Computed values

O vacancy with 2 N in place of 2 O beside it near the interface of orthorhombic Hf0.5Zr0.5O2(100) on amorphous Al2O3, d<sub>int</sub> = 0.7 Å (in a-Al<sub>2</sub>O<sub>3</sub>, from interface #1) by TASK (remark: one site in one model; shallow levels aren't counted) -> stable charge with the Fermi level at the VBM of orthorhombic Hf0.5Zr0.5O2 2 e, stable charge with the Fermi level at the CBM of orthorhombic Hf0.5Zr0.5O2 -1 e